amorphous In-Zn oxide (In:Zn = 1:2), O atom (bonded to 2 In and 2 Zn at 1.92 to 2.40 Å), defect-free, quenched sample 7 by r2SCAN (remark: such values missed their lab check; a learned potential made the glass; the sign means little, as η is near 1) => nuclear quadrupole coupling constant C_Q of ¹⁷O 2.83 MHz, electric field gradient asymmetry parameter 0.93
a-In-Ga-O (cation ratio In:Ga = 1:5), O atom (bonded to 1 In and 2 Ga at 1.81 to 2.11 Å), no defects, quench #3 by r2SCAN (remark: such values missed their lab check; a learned potential made the glass) => nuclear quadrupole coupling constant C_Q of ¹⁷O 5.02 MHz, electric field gradient asymmetry parameter 0.59
amorphous In-Ga oxide (In:Ga = 1:2), O atom (bonded to 2 In and 2 Ga; 3.52 Å from the defect) at an O vacancy holding one H (charge -1; as H on metal; the missing O was bonded to 1 In and 2 Ga; nearest metals Ga at 1.7 Å, Ga at 1.9 Å, In at 2.2 Å, In at 3.2 Å and Ga at 3.5 Å) by LAK on r²SCAN geometries (remark: such values missed their lab check; a learned potential made the glass; the structure isn't a minimum in HSE06; metals trap two of the electrons, and in HSE06 such forms are almost never as stable as charge +1; the sign means little, as η is near 1) => nuclear quadrupole coupling constant C_Q of ¹⁷O -2.89 MHz
a-Ga-Zn-O (cation ratio Ga:Zn = 1:1), O atom (bonded to 2 Ga and 1 Zn; 2.62 Å from the defect) at interstitial H (charge -1; as a hydroxyl; nearest metals Ga at 2.5 Å, Ga at 2.6 Å, Zn at 2.6 Å, Zn at 2.9 Å and Zn at 3.4 Å) by r2SCAN (remark: such values missed their lab check; a learned potential made the glass; metals trap two of the electrons; includes a lasting rearrangement of the glass) => nuclear quadrupole coupling constant C_Q of ¹⁷O 5.94 MHz, electric field gradient asymmetry parameter 0.21
a-In-Zn-O (cation ratio In:Zn = 1:1), O atom (bonded to 2 In and 1 Zn; to 3 In and 1 Zn without the defect; 3.63 Å from the defect) at an O vacancy with one H 2.2 Å away (charge -1; as H on metal; the missing O was bonded to 2 In and 1 Zn; the metals nearest to the vacant site are In at 1.6 Å, In at 1.8 Å, Zn at 2.3 Å, In at 3.2 Å and In at 3.3 Å) by LAK on r²SCAN geometries (remark: such values missed their lab check; a learned potential made the glass; the structure isn't a minimum in HSE06; it may ionize in a larger cell; metals trap two of the electrons, and in HSE06 such forms are almost never as stable as charge +1; the sign means little, as η is near 1) => nuclear quadrupole coupling constant C_Q of ¹⁷O -3.12 MHz
a-In-Zn-O (cation ratio In:Zn = 2:1), O atom (bonded to 3 In; 3.54 Å from the defect) at interstitial H (charge +1; as a hydroxyl; nearest metals In at 2.6 Å, In at 2.6 Å, In at 2.9 Å, In at 3.4 Å and In at 3.5 Å) by HSE06 on r²SCAN geometries (remark: such values missed their lab check; a learned potential made the glass) => nuclear quadrupole coupling constant C_Q of ¹⁷O -3.04 MHz
amorphous Ga-Zn oxide (Ga:Zn = 5:1), O atom (bonded to 3 Ga at 1.88 to 1.95 Å), defect-free, quenched sample 3 by r2SCAN (remark: such values missed their lab check; a learned potential made the glass) => nuclear quadrupole coupling constant C_Q of ¹⁷O 4.54 MHz, electric field gradient asymmetry parameter 0.24
amorphous InGaZnO4 with a low mass density of 5.24 g cm⁻³, O atom (bonded to 2 In and 1 Ga; to 2 In and 2 Ga without the defect; 3.21 Å from the defect) at interstitial H (charge +1; as a hydroxyl; nearest metals Ga at 2.4 Å, Ga at 2.6 Å, In at 2.8 Å, In at 3.1 Å and Zn at 3.3 Å) by HSE06 on r²SCAN geometries (remark: such values missed their lab check; a learned potential made the glass; includes a lasting rearrangement of the glass) => nuclear quadrupole coupling constant C_Q of ¹⁷O -1.89 MHz
a-Ga-Zn-O (cation ratio Ga:Zn = 1:2), O atom (bonded to 1 Ga and 2 Zn at 1.84 to 1.96 Å), no defects, quench #7 by HSE06 on r²SCAN geometries (remark: such values missed their lab check; a learned potential made the glass) => nuclear quadrupole coupling constant C_Q of ¹⁷O -5.44 MHz
a-InGaZnO (In:Ga:Zn = 1:3:6), O atom (bonded to 1 Ga and 3 Zn; 3.22 Å from the defect) at an O vacancy with one H 2.9 Å away (charge -1; as H on metal; the missing O was bonded to 1 Ga and 3 Zn; the metals nearest to the vacant site are Zn at 1.7 Å, Ga at 1.7 Å, Zn at 1.7 Å, Zn at 2.6 Å and Zn at 2.9 Å) by r2SCAN (remark: such values missed their lab check; a learned potential made the glass; metals trap two of the electrons, and in HSE06 such forms are almost never as stable as charge +1) => nuclear quadrupole coupling constant C_Q of ¹⁷O 2.26 MHz, electric field gradient asymmetry parameter 0.38
a-InGaZnO (In:Ga:Zn = 3:2:1), O atom (bonded to 2 Ga and 2 Zn; 2.71 Å from the defect) at interstitial H (charge +1; as a hydroxyl; nearest metals Ga at 2.2 Å, Ga at 2.4 Å, Zn at 2.5 Å, In at 3.0 Å and In at 3.0 Å) by r2SCAN (remark: such values missed their lab check; a learned potential made the glass) => nuclear quadrupole coupling constant C_Q of ¹⁷O 3.53 MHz, electric field gradient asymmetry parameter 0.66
a-InGaZnO (In:Ga:Zn = 5:1:6), O atom (bonded to 2 In, 1 Ga and 1 Zn; 3.96 Å from the defect) at interstitial H (charge -1; as H on metal; nearest metals In at 1.8 Å, In at 1.9 Å, In at 2.8 Å, Ga at 3.1 Å and In at 3.5 Å) by LAK on r²SCAN geometries (remark: such values missed their lab check; a learned potential made the glass; usually not the lowest form at this charge; includes a lasting rearrangement of the glass) => nuclear quadrupole coupling constant C_Q of ¹⁷O 3.50 MHz